Simulation summary

r²SCAN on HSE06 geometries predicts that Rh on the Si site in beta-Si₃N₄ (0 charge state, S = 1/2, symmetry close to Cs) has a net unpaired spin on all nitrogen atoms combined of 0.40 electrons, a net unpaired spin on all rhodium atoms combined of 0.55 electrons and a net unpaired spin on all silicon atoms combined of 0.05 electrons.